When the point defect Cr_Ga in ordered Ga0.5Al0.5Sb [P-4m2, tetragonal] (an ordered alloy) is calculated with r²SCAN+rVV10, the nearest-neighbour Cr–Sb distance, charge state 0 is 2.64 Å, the distance of the Cr atom from the lattice site, charge 0 is 0.09 Å, the nearest-neighbour Cr–Sb distance, charge state -1 is 2.67 Å, the distance of the Cr atom from the lattice site, charge -1 is 0.01 Å, the nearest-neighbour Cr–Sb distance, charge state -2 is 2.66 Å and the distance of the Cr atom from the lattice site, charge -2 is 0.02 Å.